r²SCAN+rVV10 predicts that NH2 on Se's site in free-standing monolayer 2H-WSe2 (remark: such values missed their lab check) has a transition level below conduction band (0/-1) of -0.24 eV.
harmonic transition-state theory on rev-vdW-DF2 predicts that the reaction AlH(N(CH3)2)* → Al(N(CH3)2)* + H* on Al-terminated D023-ZrAl3(110) (remark: this method missed its lab check on barriers) has a log10 of the forward rate constant in s⁻¹ (200 °C) of 6.5, a log10 of the forward rate constant in s⁻¹ (300 °C) of 7.7, a log10 of the forward rate constant in s⁻¹ (400 °C) of 8.5 and a log10 of the backward rate constant in s⁻¹ (300 °C, per site at unit coverages) of 10.7.
r²SCAN-D4/SMD//B3LYP-D4 with no outer waters predicts that the aqueous conversion of [Cu(H2P2O7)(H2O)2]⁻ (distorted T-shaped, singlet, ligand bound by 1 phosphoryl O, protonated at phosphoryl O ×2) to [Cu(H2P2O7)(H2O)3]⁻ (tetrahedral, singlet, ligand bound by 1 phosphoryl O, protonated at phosphoryl O ×2) (balanced by liquid water; ligand, in any protonation state: pyrophosphate) (remark: not checked against measurements) has a standard Gibbs energy change at 25 °C of 10.6 kJ/mol.
r²SCAN predicts that an O atom (bonded to 2 In and 2 Zn; 3.19 Å from the defect) at interstitial H (charge -1; as H on metal; nearest metals Zn at 1.6 Å, Ga at 1.8 Å, In at 3.1 Å, In at 3.3 Å and In at 3.3 Å) in amorphous In-Ga-Zn oxide (In:Ga:Zn = 3:1:1) (remark: not checked against measurements; a learned potential made the glass; usually not the lowest form at this charge; without the cell's charged background, about 0.2 eV higher per unit of positive charge; with the core hole its sign may differ) has an initial-state O 1s binding-energy shift (relative to its element's mean in the defect-free film) of 0.23 eV and an initial-state O 1s binding-energy shift (relative to the same atom without the defect) of 0.06 eV.